Calculated properties

1. Nb6FeAs2 (P31m), neutral As vacancy, 27-atom cell: HSE06 density of electronic states g(E) within roughly 0.4 eV on either side of the Fermi level 0.508 states/eV per atom
2. HfZr2TaN4 (P3m1, trigonal): mBEEF density of electronic states g(E) within roughly 0.4 eV on either side of the Fermi level 0.327 states/eV per atom
3. V6Nb (R-3): GGA-PBEsol density of electronic states g(E) within roughly 0.4 eV on either side of the Fermi level 1.515 states/eV per atom
4. Nb3Ru (Pm-3n, cubic), vanadium-for-Nb substitution, on 1 of 24 sublattice sites: HISS density of electronic states g(E) within roughly 0.4 eV on either side of the Fermi level 0.493 states/eV per atom